DFT results

| crystal | space group | system | functional | remark | result |
|---|---|---|---|---|---|
| Ti3WNi2 | P4/mmm | lattice fixed to that of Ti3WIr2 | DFT (LDA) | - | DOS near EF (about ±0.2 eV) 1.237 states/eV per atom |
| Os2Se5 | C2/m | - | DFT-HSE06 | doubtful | DOS near EF (about ±0.2 eV) 0.272 states/eV per atom |
| Li3Zn | I4/mmm | - | DFT-r2SCAN | - | DOS near EF (about ±0.2 eV) 0.367 states/eV per atom; Fermi velocity averaged over the Fermi surface 8.923 10⁵ m/s |
| HfTiSi | P4/nmm | +2.4% uniaxial strain along [110] | HISS | - | DOS near EF (about ±0.2 eV) 0.501 states/eV per atom; strain energy Es 5.014 meV/atom; uniaxial stress σ (positive in tension) 4.633 GPa |
| CaNiSi3 | I4mm | - | MS0 | - | DOS near EF (about ±0.2 eV) 0.284 states/eV per atom |
| Pt3ZnGa2 | P4/mmm | - | HSE12s | - | DOS near EF (about ±0.2 eV) 0.228 states/eV per atom |
| 1T-tantalum disulphide | P-3m1 | [11-20] axis strained uniaxially by +3.6% | DFT (LDA) | - | DOS near EF (about ±0.2 eV) 0.510 states/eV per atom; Fermi velocity averaged over the Fermi surface 5.291 10⁵ m/s; strain energy Es 11.55 meV/atom; uniaxial stress σ (positive in tension) 5.541 GPa |
| Au2Ag2SnSb | I4mm | lattice fixed to that of Au2Cu2SnSb | SOGGA11 | - | DOS near EF (about ±0.2 eV) 0.312 states/eV per atom |
| YZrBi | P4/nmm | - | WC | - | DOS near EF (about ±0.2 eV) 0.915 states/eV per atom |
| YAgAs | P63/mmc | - | HISS | - | DOS near EF (about ±0.2 eV) 0.476 states/eV per atom |
| AlPd3 | Pm-3m | - | GW (G0W0@PBEsol) | - | DOS near EF (about ±0.2 eV) 0.827 states/eV per atom; Fermi velocity averaged over the Fermi surface 3.595 10⁵ m/s |
| Er2BiTe | R-3m | at 4.5 GPa | DFT-r2SCAN | - | DOS near EF (about ±0.2 eV) 1.816 states/eV per atom; Fermi velocity averaged over the Fermi surface 1.100 10⁵ m/s; spin polarization near the Fermi level -89.32 %; maximum local spin moment 2.665 μ_B |
| Sc4CS3 | I4/mmm | - | N12 | - | DOS near EF (about ±0.2 eV) 0.357 states/eV per atom |
| ZrCuGa2 | P4/mmm | pressure: 1.5 GPa | WC | - | DOS near EF (about ±0.2 eV) 0.355 states/eV per atom; Fermi velocity averaged over the Fermi surface 5.978 10⁵ m/s |
| CoTe5 | P2/m | pressure: 2 GPa | DFT-r2SCAN | - | DOS near EF (about ±0.2 eV) 0.541 states/eV per atom |
| Si2GeSn | P3m1 | - | SCAN+rVV10 | - | DOS near EF (about ±0.2 eV) 0.092 states/eV per atom |
| Ti5Cu | Cmmm | - | SOGGA | - | DOS near EF (about ±0.2 eV) 1.565 states/eV per atom |
| moly disilicide (MoSi2) | P4/mmm | - | DFT-r2SCAN | - | DOS near EF (about ±0.2 eV) 0.564 states/eV per atom; Fermi velocity averaged over the Fermi surface 3.206 10⁵ m/s |
| Mg2Hf2Pd | I4/mmm | - | DFT-HSE06 | - | DOS near EF (about ±0.2 eV) 0.870 states/eV per atom; elastic stiffness coefficient c13 62.02 GPa; elastic stiffness coefficient c33 86.36 GPa; elastic stiffness coefficient c44 52.63 GPa |
| NbW2C | Cmcm | - | DFT-PBEsol | - | DOS near EF (about ±0.2 eV) 0.573 states/eV per atom; polycrystalline shear modulus in the Voigt-Reuss-Hill approximation 121.8 GPa; E_VRH 322.8 GPa; ν_VRH 0.325; isotropic aggregate VP 5.628 km s⁻¹; polycrystalline shear wave velocity 2.863 km s⁻¹ |
| Pd3TeSe5 | R3 | - | rVV10 | - | DOS near EF (about ±0.2 eV) 0.455 states/eV per atom |
| Nb2WMo | Fm-3m | - | DFT-PBEsol | - | DOS near EF (about ±0.2 eV) 0.574 states/eV per atom; Fermi velocity averaged over the Fermi surface 8.309 10⁵ m/s; polycrystalline shear modulus in the Voigt-Reuss-Hill approximation 89.76 GPa; E_VRH 239.7 GPa; elastic stiffness coefficient c11 405.9 GPa; elastic stiffness coefficient c12 160.2 GPa |
| Cd3SnS2Se2 | Cmmm | - | DFT-PBEsol | - | DOS near EF (about ±0.2 eV) 0.147 states/eV per atom; polycrystalline shear modulus in the Voigt-Reuss-Hill approximation 30.65 GPa; E_VRH 80.38 GPa; ν_VRH 0.311; isotropic aggregate VP 4.175 km s⁻¹; polycrystalline shear wave velocity 2.186 km s⁻¹ |
| VHfS3Se | P3m1 | - | rVV10 | - | DOS near EF (about ±0.2 eV) 0.305 states/eV per atom; spin polarization near the Fermi level 87.99 %; polycrystalline shear modulus in the Voigt-Reuss-Hill approximation 23.83 GPa; E_VRH 59.60 GPa; elastic stiffness coefficient c11 121.4 GPa; elastic stiffness coefficient c12 35.08 GPa |